Computed values

Compound  Symmetry  System  Theory  Remark  Result
hexagonal Ta2AlC  P63/mmc  Pt diffusion via vacancies, substituting for Al, as a complex with a vacant Al site  RPBE on r2SCAN geometries  the same calculation in r2SCAN missed its lab check; diffusion in real samples may be far faster  activation energy of diffusion with equilibrium vacancies (against bulk Al) 3.43 eV
tetragonal germania  -  complex of a vacancy on the O sublattice and an As dopant on a Ge site, charge 0, spin 1/2, about Cs symmetry, nucleus: O with 2 Ge at 1.84 to 1.85 Å and 1 As at 2.00 Å, 3.49 Å from the atom with the most spin, mean of 2 alike  r2SCAN on HSE06 geometries  this charge is never the stable one  quadrupole coupling eQVzz/h of ¹⁷O 7.50 MHz; net spin on the atom (in its Voronoi cell) 0.018 electrons
H2O2/HCl oxidation of the Ge-Ge bond in Ge(GeH3)3-GeH3, a cluster model of germanium, in water  -  1 mol dm⁻³ preassociated etchant, 3 further water molecules treated explicitly, oxidation in one elementary step  ωB97M-V/SMD//B3LYP-D4  this method missed its lab check; probably too high, as this functional overestimates saddles with a long O-O bond  Gibbs energy of the transition state relative to the separated reactants (2 Ge-O bonds form, Ge-Ge breaks and O-O breaks, 25 °C) 145.5 kJ/mol
initially bare GaAs(110), after adsorbing 2.2 HBr per nm²  -  1.35 nm² cell  r2SCAN+rVV10  this method missed its lab check on level shifts  shift of the vacuum level from the unmodified surface (against the potential deep in the slab) 0.61 eV
amorphous phase of In-Ga-Zn-O with 1:3:6 cation stoichiometry  -  O atom (neighbours Ga at 1.88 Å (which has 4 O), Ga at 1.90 Å (3 O), Ga at 1.94 Å (4 O); 3.78 Å from the defect) at an O vacancy holding one H (charge 0; as H on metal; the missing O was bonded to 1 Ga and 3 Zn; nearest metals Zn at 1.8 Å, Zn at 2.0 Å, Ga at 2.2 Å, Zn at 2.5 Å and Zn at 3.2 Å)  r2SCAN meta-GGA  not checked against measurements; a learned potential made the glass; this form is never the stable one in HSE06  isotropic ¹⁷O hyperfine coupling -148 MHz; principal ¹⁷O hyperfine value (smallest in size) -133 MHz; principal ¹⁷O hyperfine value (middle in size) -133 MHz; principal ¹⁷O hyperfine value (largest in size) -179 MHz
bare Ag(111)  -  ordered monolayer of the thiol C12H23F3S (R-SH → RS* + ½ H2, R = 12,12,12-trifluorododecyl), 4.63 molecules per nm², 1 per cell  optB88-vdW on rev-vdW-DF2 geometries  this kind of calculation missed its lab check; without the metal adatoms that real thiolates bind; such changes were mostly too negative; noisy by about 0.05 eV  change in work function on coating 0.63 eV
ordered Hf0.5Zr0.5O2  Pc  complex of a Si dopant on a Hf site and an Al dopant on a Hf site, polar orthorhombic phase, Hf and Zr in alternate (001) planes, charge -1, atom: Si with 4 O at 1.64 to 1.69 Å, part of the defect  PBEsol ΔSCF on r2SCAN geometries  such values missed their lab check; the frozen core may make Si's shifts 10 to 20% too large  core-level Si 2p binding-energy shift (relative to Si on Hf's site at charge 0) -0.42 eV
the reaction RuCp2* → Ru(Cp)* + (Cp)* on Al-terminated RuAl(100) precovered with 22.3 Ru per nm²  -  1.61 nm² cell  optB88-vdW//rev-vdW-DF2  the same calculation in rev-vdW-DF2 missed its lab check on clean surfaces' barriers; the program warned about an electronic state; the search may have missed a lower arrangement of the layer; it binds differently on the clean surface; the clean surface's value is doubtful  energy of the transition state less that on the clean surface, both relative to the gas -6.60 eV
wurtzite AlN  P63mc  Ca on Al's site next to Ti on Al's site, charge -1, spin 1/2, about Cs symmetry, nucleus: Al with 4 N at 1.84 to 1.90 Å, 3.16 Å from the atom with the most spin, mean of 2 alike  HSE06 hybrid DFT  -  quadrupole coupling eQVzz/h of ²⁷Al -3.10 MHz; field-gradient asymmetry η 0.54; net spin on the atom (in its Voronoi cell) 0.002 electrons; net s spin on the atom (in its PAW sphere) 0.001 electrons; net p spin on the atom (in its PAW sphere) 0.001 electrons
amorphous SiOCN with 11% H (modelled as Si40O40N18C10H14)  -  reaction Si-N + CH3OH → Si-OCH3 + H-N of one molecule with one Si-N bond, at one 1.75 Å bond picked for a low product, with the attacked Si bonded to 2 O and 2 N, and the leaving N to 3 Si at angles of 125° and 126° to the bond, in the product  r2SCAN+rVV10  the glass is a bond-switching model  distance from the attacked Si to the leaving N 3.33 Å; distance from the attacked Si to the molecule's O 1.61 Å; distance from the molecule's O to the transferred H 3.22 Å; distance from the leaving N to the transferred H 1.01 Å
amorphous In-Zn oxide (In:Zn = 1:1)  -  metal atom (of those within 4 Å) whose 1s level changes most at interstitial H (charge +1)  r2SCAN ΔSCF  not checked against measurements; a learned potential made the glass; without the cell's charged background, about 0.2 eV higher per unit of positive charge; some sites include a lasting rearrangement of the glass  core-level In 3d binding-energy shift (relative to its element's mean in the defect-free film, mean over 14 sites where that is In) 0.22 eV; core-level In 3d binding-energy shift (relative to its element's mean in the defect-free film, lowest of 14 sites where that is In) 0.01 eV; core-level In 3d binding-energy shift (relative to its element's mean in the defect-free film, highest of 14 sites where that is In) 0.49 eV; core-level In 3d binding-energy shift (relative to its element's mean in the defect-free film, mean over the 5 sites where it's bonded to 5 O) 0.19 eV; core-level In 3d binding-energy shift (relative to its element's mean in the defect-free film, mean over the 8 sites where it's bonded to 6 O) 0.21 eV
adsorbate-free Ta (110) facet  -  Ru atom (in ORu; bonded to O, and to 2 Ta of the surface) of reacted RuO4 (split into ORu (on Ta) and 3 × O (on Ta)), coverage = 0.81/nm2  r2SCAN ΔSCF on r2SCAN+rVV10 geometries  its lab check passed, but had no case like this; its calibration, in a metal, may not carry over; other products may be lower; less sure for a transition metal in a compound  core-level Ru 3d5/2 binding energy (from the Fermi level, calibrated to one measured line) 279.02 eV
transfer of a N(CH3)2 ligand from adsorbed Al(N(CH3)2)2(EtCp) to the Al/Ir-terminated IrAl(110) surface, leaving Al(N(CH3)2)(EtCp)*  -  -  harmonic transition-state theory on rev-vdW-DF2  this method missed its lab check on barriers; an adsorbate's ring lies on the surface, and has nearly left its metal  log10 of the forward rate constant in s⁻¹ (200 °C) 1.9; log10 of the forward rate constant in s⁻¹ (300 °C) 3.9; log10 of the forward rate constant in s⁻¹ (400 °C) 5.3; log10 of the backward rate constant in s⁻¹ (300 °C, per site at unit coverages) 3.0
amorphous In-Ga-Zn oxide (In:Ga:Zn = 1:1:4)  -  O atom (bonded to 2 In and 2 Zn; 3.33 Å from the defect) at an O vacancy holding one H (charge -1; as H on metal; the missing O was bonded to 1 In, 1 Ga and 2 Zn; nearest metals Ga at 1.9 Å, Zn at 2.1 Å, In at 2.4 Å, Zn at 2.6 Å and In at 3.3 Å)  r2SCAN meta-GGA  not checked against measurements; a learned potential made the glass; it may ionize in a larger cell; metals trap two of the electrons, and in HSE06 such forms are almost never as stable as charge +1; without the cell's charged background, about 0.2 eV higher per unit of positive charge; with the core hole its sign may differ  initial-state O 1s binding-energy shift (relative to its element's mean in the defect-free film) -0.14 eV; initial-state O 1s binding-energy shift (relative to the same atom without the defect) -0.17 eV
stibnite Sb2S3  Pnma  Ca on Sb's site, on the 4c site with 6 S neighbours at a mean 2.84 Å  r2SCAN+rVV10 with HSE06 band edges  a lower state may be missing; this method missed its lab check  highest stable charge 1 e; lowest stable charge -1 e
cuprite copper(I) oxide  -  complex of a Zn dopant on a Cu site and a Cl dopant on an O site, most stable geometry for each charge state  DD-r2SCAN  not checked against measurements  relaxation volume (charge 0) 4.3 Å³; slope of the formation energy with tensile biaxial strain in the (001) plane (charge 0, minimum over orientations) -13 meV/%; slope of the formation energy with tensile biaxial strain in the (001) plane (charge 0, maximum over orientations) -6 meV/%; slope of the formation energy with tensile strain under uniaxial stress along [110] (charge 0, minimum over orientations) -58 meV/%; slope of the formation energy with tensile strain under uniaxial stress along [110] (charge 0, maximum over orientations) 51 meV/%